Bi2NaLiSe4 [P2/m, no. 10] | PBEsol | E_f -0.72 eV/atom
WPt3S8 [C2/m] | SevenNet-0 (machine-learned potential) (remark: doubtful: it includes the strain energy of another functional's geometry) | E_f -0.38 eV/atom
Zn3TiZr2 [P4/mmm, no. 123] | SevenNet-l3i5 (machine-learned potential) (remark: doubtful: it relaxed to a cell whose proportions differ from the given one's by over 8%) | lowest optical phonon frequency at Γ (imaginary shown as negative) 95.14 cm⁻¹
AgAu6Ti [C2/m, no. 12] | r2SCAN | near-Fermi-level density of states (DOS, window half-width ≈ 0.2 eV) 0.473 states/eV per atom
Sr6CTeCl6 [P4/mmm, no. 123], in the Ca6CTeCl6 lattice | HSE12s | calculated band-gap energy 0.00 eV
C18H12N4 [P-1, no. 2], 1.5 GPa | rVV10 | calculated lowest direct band-gap energy E_dir 1.276 eV
ScHf3C2O2 [P3m1] | mBEEF | volume 12.1 Å³ per atom
AgSb2PSe2 [I-4m2, no. 119] | PET-OMat-S (machine-learned potential) (remark: doubtful: it relaxed to a cell whose proportions differ from the given one's by over 8%) | elastic stiffness constant C11 62.25 GPa | elastic stiffness constant C12 72.23 GPa | elastic stiffness constant C13 25.65 GPa | elastic stiffness constant C33 22.77 GPa | elastic stiffness constant C44 -2.74 GPa
ZnNiFeTi [F-43m, no. 216] | PET-OMat-S (machine-learned potential) | modulus of rigidity (Hill average) 75.77 GPa | Hill Young's modulus E_H 196.9 GPa | elastic stiffness constant C11 229.9 GPa | elastic stiffness constant C12 130.4 GPa | elastic stiffness constant C44 100.5 GPa | Poisson's ratio (Voigt–Reuss–Hill average) 0.299
Co3MnHf2 [R-3m, no. 166], -0.5% biaxial strain parallel to (0001) | PBEsol | cell length a 4.853 Å | c-axis lattice parameter 11.55 Å | D_calc 12.45 g/cm³ | nearest-neighbor distance averaged over all atoms 2.512 Å | smallest first-neighbour distance of hafnium 2.775 Å | longest Hf–X distance (X = first-shell neighbor) 2.955 Å
NiCo2 [P-3m1, no. 164], in the Co2Pt lattice | PBEsol | net spin moment 1.36 μ_B/atom
MoSbO5 [C2/c, no. 15], 4 GPa | HSE06 | calculated band-gap energy 0.00 eV
HgScMg2 [I4/mmm, no. 139] | r2SCAN | calculated band-gap energy 0.00 eV
Al4CuCo2Ru [I4/mmm, no. 139], +0.75% biaxial strain parallel to (001) | PET-OMat-S (machine-learned potential) | volume 12.6 Å³ per atom
C2H9N4O4P [Cc] | PBEsol+D3 (remark: doubtful) | directional harmonic mean hole mass ⟨1/m_h*⟩⁻¹ 5.234 mₑ
Pt2TaSe3Te3 [Cm, no. 8], 4 GPa | r2SCAN+rVV10 | volume 22.7 Å³ per atom
potassium trisulfide [Cmc21, no. 36], +1.6% strain applied along the [100] axis | MVS | calculated lowest direct band-gap energy E_dir 1.835 eV
GaCuOS [P21/c, no. 14] | HLE16 (remark: doubtful) | directional harmonic mean hole mass ⟨1/m_h*⟩⁻¹ 2.270 mₑ
TiCoPtZn [F-43m], on the lattice of TiCoNiZn | LDA (VWN) | net spin moment 0.12 μ_B/atom
RuCaBaBO6 [F-43m, no. 216] | SevenNet-l3i5 (machine-learned potential) (remark: not the ground state) | volume 11.0 Å³ per atom
Pt2RuTi3Si3 [P3m1, no. 156] | rMS-RPBEl (remark: doubtful: it includes the strain energy of another functional's geometry) | E_f -0.49 eV/atom
SnTa3O8 [P2, no. 3] | LDA | near-Fermi-level density of states (DOS, window half-width ≈ 0.4 eV) 0.377 states/eV per atom
As2Ga2S3Te3 [R3m, no. 160] | HSE06 | calculated band-gap energy 0.00 eV
Al2Cu2PtCoZr2 [P-4m2, no. 115] | HSE06 | E_f -0.56 eV/atom
Rh3Co8 [C2/m, no. 12] | BEEF-vdW (remark: doubtful: it includes the strain energy of another functional's geometry) | E_f 0.08 eV/atom
Cu6Si [R-3m, no. 166] | RPA@r2SCAN | E_f -0.01 eV/atom
C6H6Ga2F2O4 [P-1, no. 2] | r2SCAN+D4 | E_f -0.85 eV/atom
Al12PtNi [P-1, no. 2] | HSE06 | volume 15.3 Å³ per atom
C2H8Cl2N4Te2Zn [P-1, no. 2] | rVV10 | volume 15.7 Å³ per atom
ZnCa [Pm-3m, no. 221] | r2SCAN | incompressibility 37 GPa
RuV5Ge2 [P-4m2, no. 115], -1.6% strain applied along the [100] axis | r2SCAN+SOC | volume 13.1 Å³ per atom
In2Sr3O5Se [P4/mmm, no. 123] | SCAN0 | calculated band-gap energy 2.97 eV